Within r²SCAN, Ti2W10AlCu3 [Fmm2] is found to have an average distance from Cu to its 12 nearest neighbors of 2.756 Å.
A neutral C interstitial in NbWAl6 [C2/m] (24-atom cell, from the pure elements) was studied in r²SCAN, where its ΔE<sub>f</sub> equals 1.9 eV.
Within r²SCAN+rVV10, the TiVSi<sub>4</sub> (001) surface [No. 12] (21.2-Å-thick slab) is found to have a surface energy σ of 1.6 J/m^2.
Within PBEsol+DMFT, Ag2FeGeSe4 [Pmn21] is found to have a maximum dynamically screened moment of a d shell in the paramagnetic state of 3.791 μB and a max. instantaneous d moment of 3.851 μB.
NaSi<sub>6</sub> [No. 63] was studied in LDA, where its average DOS within approximately ±0.4 eV of the Fermi level equals 0.238 states/eV per atom.
Within HISS, the Ca<sub>2</sub>Mg<sub>3</sub>Ag (10-10) surface [No. 194] (15.8-Å-thick slab) is found to have a computed energy band gap of 0.0 eV.
Within HSE, Pd<sub>8</sub>AuZn<sub>2</sub> [No. 12] is found to have an average DOS within approximately ±0.4 eV of the Fermi level of 0.490 states/eV per atom.
Within GGA-PBEsol, a neutral Cu vacancy in Ir4CuGa3 [I4/mmm] (32-atom cell, from the pure elements) is found to have a ΔE<sub>f</sub> of 1.0 eV.
Ta<sub>2</sub>Ru<sub>5</sub>Rh [No. 38] was studied in SOGGA, where its average DOS within approximately ±0.4 eV of the Fermi level equals 1.068 states/eV per atom and its ΔH<sub>mix</sub> relative to TaRh<sub>3</sub> (P63/mmc) and TaRu<sub>3</sub> (P63/mmc) equals -0.550 meV/atom.
the FePdAl<sub>2</sub> (110) surface [No. 123] (6.2-Å-thick slab) was studied in AM05, where its electron work function equals 4.6 eV.
Within MACE-MPA-0 (machine-learned potential), Pd<sub>5</sub>Ni [No. 155] is found to have an E<sub>f</sub> of 0.0 eV/atom.
Neutral V<sub>La</sub> (next to 5 P and 1 Sb) in ordered LaP<sub>0.8</sub>Sb<sub>0.2</sub> [No. 12] (periodic cell with 30 atoms) was studied in BLYP, where its average DOS within approximately ±0.4 eV of the Fermi level equals 0.496 states/eV per atom.
The (110) surface of LiCu2Si [Fm-3m] (4.0 Å film) was studied in HSE (remark: doubtful: it includes the strain energy of another functional's geometry), where its surface energy σ equals 0.9 J/m^2.
V<sub>12</sub>Co<sub>3</sub>Pd [No. 202] was studied in MACE-MPA-0 (machine-learned potential), where its polycrystalline transverse sound velocity equals 3.051 km/s and its Debye characteristic temperature from elastic data equals 435.6 K.
Within HSE, P<sub>O</sub> (1-fold site) in Bi<sub>2</sub>TiO<sub>5</sub> [No. 36] (1 in every 20 substituted) is found to have an a of 16.46 Å, a lattice parameter b of 5.729 Å, a unit-cell edge length c of 5.671 Å, a mean distance between the dopant and the closest atom of 2.379 Å and a change in cell volume per atom of 4.126 %.
Within HSE, neutral V<sub>Ru</sub> in Ba<sub>2</sub>RuN<sub>2</sub> [No. 139] (25-atom simulation cell, with respect to the elemental phases) (remark: doubtful: it includes the strain energy of another functional's geometry) is found to have a ΔE<sub>f</sub> of 3.2 eV.
Within optPBE-vdW, the MnAu<sub>3</sub> (0001) surface [No. 194] (4.7-Å-thick slab) (remark: not the ground state; doubtful: it includes the strain energy of another functional's geometry) is found to have a surface energy σ of 0.7 J/m^2.
the ZrRhAg<sub>2</sub> (100) surface [No. 139] (7.6-Å-thick slab) was studied in GGA-PBEsol, where its computed energy band gap equals 0.0 eV.
the triclinic CuWO<sub>4</sub> (110) surface (3.4-Å-thick slab) was studied in HISS (remark: not the ground state; doubtful: this k-mesh is coarse for a metal), where its VBM depth below vacuum equals 9.3 eV.
Within HSE12s, a film, in (100) orientation, of ordered Sc<sub>0.2</sub>In<sub>0.8</sub>N (t<sub>film</sub> ≈ 7 Å, surface ∥ parent {310}_cubic, outermost In → Y) is found to have an electron affinity of 2.6 eV.
Within HSE, the (101) surface of NiCu4 [I4/mmm] (9.9 Å film) is found to have an electron work function of 4.3 eV.
Neutral V<sub>P</sub> (site 1 of 4) in Ga<sub>4</sub>Al<sub>3</sub>P<sub>4</sub>As<sub>3</sub> [No. 44] (28-atom simulation cell, with respect to the elemental phases) was studied in LDA (remark: doubtful: it includes the strain energy of another functional's geometry), where its ΔE<sub>f</sub> equals 4.2 eV.
Within GGA-PBEsol, a neutral Te vacancy (4-fold site) in K2Te5 [C2/m] (28-atom cell, K-rich) (remark: doubtful) is found to have a ΔE<sub>f</sub> of 0.2 eV.
Within SevenNet-0 (machine-learned potential), the Hf<sub>3</sub>N<sub>4</sub> (11-20) surface [No. 166] (8.5-Å-thick slab) is found to have a surface energy σ of 1.9 J/m^2.
BaMg<sub>2</sub>Au [No. 160] was studied in r²SCAN+SOC, where its average DOS within approximately ±0.2 eV of the Fermi level equals 0.613 states/eV per atom and its mean Fermi velocity ⟨v<sub>F</sub>⟩ equals 4.820 10⁵ m/s.
Within TM, Ga<sub>Ge</sub> (site 2 of 2) in GeNO<sub>2</sub> [No. 6] (1 in every 8 substituted) is found to have a total spin magnetic moment of the cell of 1 μB and a max. atomic spin moment m<sub>s</sub> of 0.330 μB.
the ordered In<sub>0.4</sub>Al<sub>0.6</sub>N (100) surface [No. 5] (3.6-Å-thick slab) was studied in r²SCAN, where its surface energy σ equals 2.2 J/m^2.
Within GGA-PBEsol, Hf2Zr3N5 [I4/mmm] is found to have an average DOS within approximately ±0.4 eV of the Fermi level of 0.312 states/eV per atom.
Zn<sub>Fe</sub> in D019 Fe<sub>3</sub>Sn [No. 194] (1 in every 18 substituted) was studied in HSEsol, where its average DOS within approximately ±0.4 eV of the Fermi level equals 0.327 states/eV per atom, its spin polarisation of the electronic states near the Fermi level equals -32.93 %, its total spin magnetic moment of the cell equals 49.29 μB and its max. atomic spin moment m<sub>s</sub> equals 3.084 μB.
Within HSEsol, the (110) surface of TiVO4 [C2221] (4.6 Å film) is found to have an electron affinity of 5.0 eV.
Within r²SCAN, LaAu<sub>2</sub>ZnGa<sub>2</sub> [No. 164] is found to have an average DOS within approximately ±0.2 eV of the Fermi level of 0.433 states/eV per atom.
Within r²SCAN, Mg<sub>Zn</sub> (next to 3 Pd) in Ba<sub>4</sub>PdCuZn<sub>2</sub> [No. 187] (1 in every 8 substituted) is found to have an a of 4.540 Å, a unit-cell edge length c of 17.18 Å, a doped-site bond distance d<sub>avg</sub>, averaged over the 3 nearest neighbours of 2.691 Å and a change in cell volume per atom of 0.765 %.